DFT results

Formula & Space group & System & Functional & Result \\
\hline
2H-SnS$_2$ & #164 & temperature: 600, carriers: electrons, doping: 20 & strained cells' stresses (r2SCAN+rVV10) & longitudinal modulus used as AMSET input 66 GPa \\
Li$_2$CoF$_5$ & #12 & - & r2SCAN+U & heat of formation -2.6 eV per atom \\
Sr$_2$BeO$_3$ & #64 & - & r²SCAN & total magnetic moment per atom 0.0 μB/atom \\
Li$_2$S$_2$ & #194 & - & r2SCAN+rVV10 with independent particles and HSE06's gap, at long wavelengths & Δn(ω→0) in the IPA 0.586; n(0) (IPA) 2.22 \\